First-principles data

r2SCAN+D3(BJ) run on cubic Rb2NbCl6 (space group Fm-3m, No. 225), Ta_Nb, 1 out of 4 finished: density of states within about 0.4 eV of the Fermi level = 0.772 states/eV per atom
MACE-MPA-0 (machine-learned potential) run on A15 Mo3Pt (space group Pm-3n, No. 223), Co_Pt, 1 out of 8 finished: substitution energy = 0.81 eV
r²SCAN run on (11-20)-oriented rhombohedral Au2Cu3InSn6 surface (space group R-3, No. 148), film 7.5 angstroms in thickness finished: density of states within about 0.2 eV of the Fermi level = 0.418 states/eV per atom
RPA@r2SCAN run on monoclinic ordered In2Se0.5S0.5 (space group Pm, No. 6) (remark: doubtful: it includes the strain energy of another functional's geometry) finished: energy of mixing from In2Se and In2S in the Cmcm structure = 5.637 meV/atom
GGA-PBEsol run on (100)-oriented tetragonal BaCaZn surface (space group P4/nmm, No. 129), film 9.6 angstroms in thickness finished: surface energy = 0.64 J/m2
SOGGA run on orthorhombic TaNi3Pd3Al (space group Fmm2, No. 42) finished: density of states within about 0.4 eV of the Fermi level = 0.309 states/eV per atom
GGA-PBEsol run on tetragonal ordered AlAs0.75Sb0.25 (space group I-42m, No. 121), Sn_Sb, 1 out of 4 finished: calculated widest gap near the Fermi level = 0.684 eV, calculated gap between filled and empty levels = 0.000 eV
GGA-PBEsol run on orthorhombic Sc3RhCo2Ge3 (space group Amm2, No. 38) finished: formation energy = -0.84 eV/atom
BLYP run on CdFe2O4 (space group I41/amd), neutral O vacancy, 28-atom cell, from the pure elements (remark: doubtful: it includes the strain energy of another functional's geometry) finished: formation energy = 2.78 eV
GGA-PBEsol run on HfTiN2 (space group Pmmn), (010) surface, 4.4 Å film finished: calculated band gap = 0.00 eV
r2SCAN+SOC run on (101)-oriented tetragonal PtAu4 surface (space group I4/m, No. 87), film 3.4 angstroms in thickness (remark: doubtful) finished: density of states within about 0.2 eV of the Fermi level = 0.391 states/eV per atom
GGA-PBEsol run on La4PtNiPd2 (space group Pmm2) finished: bulk modulus = 77 GPa